Calculated properties

Within r2SCAN, a helium interstitial defect in θ-alumina in C2/m (in the lowest form on its migration path) (remark: not checked against measurements) is found to have an algebraically smallest eigenvalue of P_ij, the elastic dipole tensor, in the 0 charge state (positive if the crystal expands) of 2.7 eV, an intermediate eigenvalue of the elastic dipole tensor in charge state 0 (positive for lattice expansion) of 5.0 eV and a largest eigenvalue of the defect force-dipole tensor at charge 0 (positive when the defect expands the lattice) of 7.9 eV.

Indium replacing hafnium paired with tantalum replacing hafnium in m-hafnium oxide (in its lowest form at each charge) was studied in HSE06 (remark: the supercell may bias an open shell's anisotropy; not checked against measurements), where its lowest principal value of the defect elastic dipole, q = -1, Fermi energy at the valence-band maximum (expansion positive) equals -0.9 eV, its P_2 (principal elastic dipole components ordered P_1 ≤ P_2 ≤ P_3, positive = expansive), q = -1, E_F = E_VBM equals 1.6 eV and its elastic dipole tensor, max. principal value (q = -1, E_F at VBM, > 0 for expansion) equals 4.9 eV.